DFT results

* SiO2 (amorphous, 4.1 surface OH per nm²), C atom (in a molecule with no bond to the surface; bonded to 3 H and O) of intact adsorbed SiMe3(OMe), at a coverage of 0.69/nm²: r2SCAN ΔSCF on r2SCAN+rVV10 geometries (remark: not checked against measurements; one small patch, and a learned potential made the glass; the surface is metastable, as it has a lower form) core-level C 1s binding-energy shift (relative to C bonded to 3 H and O in gaseous SiMe3(OMe)) -0.39 eV, initial-state part of the C 1s shift (relative to C bonded to 3 H and O in gaseous SiMe3(OMe)) 0.53 eV, final-state (screening) part of the C 1s shift (relative to C bonded to 3 H and O in gaseous SiMe3(OMe)) -0.92 eV